Calculated properties

Calculations on tetragonal CaSc₄Zn₅ (P4/mmm) with r2SCAN yield a formation energy per atom of -0.36 eV atom⁻¹.

With r²SCAN+rVV10, we obtain for monoclinic C₆H₂Cl₃I (P2₁/c) a VB1–VB2 splitting of 0.00 eV.

With r²SCAN+U, we obtain for monoclinic rubidium hexachlorouranate(IV) (Rb₂UCl₆) (C2/m) a mh* (17° from a) of 17 m0 and a hole effective mass along b of 21 m0.

With r2SCAN, we obtain for Sc4NiIr2Zn (R-3m) a DOS at the Fermi level (SOC included) of 0.57 per eV per atom and a spin-orbit-corrected cohesive energy E_coh of 5.15 eV atom⁻¹.

Calculations on monoclinic MnSe₃O₉ (Cc) with r²SCAN+U yield a crystallographic density Dx of 3.53 g/cm^3.

Calculations on K2BeSnS4 (I-4) with r²SCAN+rVV10 yield a Vzz(S) of 13.6 ×10²¹ V/m², a quadrupole asymmetry parameter for sulfur of 0.21, a modulus of the sulfur nuclear quadrupole coupling e²Qq/h of 22.9 MHz and a highest-frequency S NQR line of 11.5 MHz.

Calculations on tetragonal Ag₂MgAlTe₄ (I4̄) with r²SCAN+rVV10 yield a ratio of absorption cross-section to particle volume for a small sphere suspended in water at wavelengths of 400 to 700 nm of 2.3 μm²/μm³ and a ratio of absorption cross-section to particle volume for a small sphere suspended in water at wavelengths of 700 to 1350 nm of 12 μm²/μm³.

Calculations on tetragonal Mg₃₀MnNbO₃₂ (P4/mmm) with r²SCAN+U yield a me* of 0.37 m0.

Calculations on K4RhIr3Se8 (R-3m) with r2SCAN yield a volume per atom of 22.9 Å^3/atom.

With r2SCAN, we obtain for Pd5AuSb (P4/mmm) a reflectance at 450 nm of 55 %, a reflectance at 550 nm of 54 %, a reflectance at 633 nm of 61 % and a reflectance at 650 nm of 62 %.

With r2SCAN, we obtain for tetragonal Y₂HfAg (P4/mmm) a real dielectric function ε1(633 nm) of -8.4 and an absorptive part ε2 of the complex permittivity for 633 nm light of 19.

Calculations on monoclinic RbK₂AlF₆ (P2₁/c) with r2SCAN yield an electron effective mass for density of states calculations of 0.55 m0, a Nc at 300 K of 1e+19 cm^-3, a gap to the next-higher conduction band of 1.90 eV, a hole mass of 19 m0, a density-of-states mass md* for holes of 18 m0 and a hole effective density of states (Nv) at 300 K of 1.9e+21 cm^-3.

Calculations on trigonal Mg₃RhPt₂ (P3̄m1) with r2SCAN yield a ratio of absorption cross-section to particle volume for a small sphere suspended in water at wavelengths of 400 to 700 nm of 20 μm²/μm³ and a ratio of absorption cross-section to particle volume for a small sphere suspended in water at wavelengths of 700 to 1350 nm of 4.1 μm²/μm³.

With r2SCAN, we obtain for Na2TiTe3O12 (C2/m) an average Bader volume of Na of 9.6 Å3, an average Bader volume of Ti of 6.7 Å3, an average Bader volume of Te of 8.4 Å3 and an average Bader volume of O of 15.0 Å3.

Calculations on Zr5In4Ga (P4/mmm) with r2SCAN yield a number of 4s electrons per gallium atom in filled states of 1.1, a Ga 4s-band center vs. EF (occupied states) of -6.69 eV, a number of 4p electrons per gallium atom in filled states of 2.2 and a Ga 4p-band center vs. EF (occupied states) of -2.64 eV.

With r²SCAN+rVV10, we obtain for Na2PuZr2Te6 (C2/m) a modulus of the zirconium nuclear quadrupole coupling e²Qq/h of 10.7 MHz and a highest-frequency Zr NQR line of 3.18 MHz.